Simulation summary

- short-circuited Cr(001)/PbZr0.5Ti0.5O3(001)/Cr(001) capacitor with a tetragonal P4mm film, 16 cation planes thick, ending in (Zr,Ti)O2 below and PbO above, ordered alloy, bcc Cr strained to fit the film, abrupt single-domain model, polarized away from the top interface, planes counted from the interface that the polarization points away from: r2SCAN+rVV10 (remark: not checked against measurements) density of states at the Fermi level in cation plane 13 0.0073 per eV per cation, density of states at the Fermi level in cation plane 14 0.14 per eV per cation, density of states at the Fermi level in cation plane 15 0.075 per eV per cation, density of states at the Fermi level in cation plane 16 0.35 per eV per cation